Computed values

When c-Si is calculated with DFT (PBEsol), the d(Si–Si) for the 4 nearest Si neighbours is 2.35 Å and the k_stretch(Si–Si) for the 4 closest Si atoms is 7.7 eV/Å².